O₂ on an Au(111)-supported Pd monolayer precovered with 1/4 ML of oxygen by HSE06 → E_a for O₂ dissociation 1.3 eV, dissociative ΔE_ads of O₂ -1.11 eV, Φ before O₂ adsorption 5.73 eV
O₂ on Rh(111) with 3/8 ML of preadsorbed O away from the pair by the mean of r2SCAN and BEEF-vdW → E_a for O₂ dissociation 0.00 eV, dissociative ΔE_ads of O₂ -2.21 eV, Φ before O₂ adsorption 6.16 eV